{"compound": "aluminum (Al)", "space_group": "R3̄m, no. 166", "system": "(101̄1) surface plane, 12.2 Å film", "method": "HSE06", "density of states within about 0.2 eV of the Fermi energy [states/eV per atom]": 0.382}
{"compound": "Ta₃Nb₈(001) slab", "space_group": "C2/m, no. 12", "system": "6.2 Å film", "method": "SOGGA", "density of states within about 0.2 eV of the Fermi energy [states/eV per atom]": 1.111}
{"compound": "Hf₂ZrCo₃(110) slab", "space_group": "P4/mmm, no. 123", "system": "6.6 Å film", "method": "r2SCAN", "density of states within about 0.2 eV of the Fermi energy [states/eV per atom]": 0.661, "spin polarisation of the electronic states near the Fermi level [%]": -18.24, "maximum local spin moment [μ_B]": 1.402}
{"compound": "MnCoGa(110) slab", "space_group": "I4mm, no. 107", "system": "8.3 Å film", "method": "HSE06", "density of states within about 0.2 eV of the Fermi energy [states/eV per atom]": 0.199, "spin polarisation of the electronic states near the Fermi level [%]": 35.23, "maximum local spin moment [μ_B]": 3.996}